With B3LYP-D4/C-PCM, we obtain for the intermediate that forms as the OH⁻ ion splits the Al–As bond of an aqueous Al(OH)₂(H₂O)-AsH₂ cluster used to model AlAs (3 further explicit waters, etchant at 1 mol/L, hydrolysis; at this point: with the bond broken and no new group other than water on the metal) a r(Al–As_leaving) of 4.150 Å.